{"compound": "ZrSnSe3", "space_group": "P21/m", "method": "rev-vdW-DF2", "interchain E_b [meV/Å]": 314}
{"compound": "demicheleite-(Br) (BiSBr)", "space_group": "Pnma", "method": "r2SCAN+rVV10", "interchain E_b [meV/Å]": 327, "interchain binding energy without dispersion correction [meV/Å]": 169}
{"compound": "SiAsCl2", "space_group": "#12", "method": "r2SCAN+D4", "interchain E_b [meV/Å]": 134}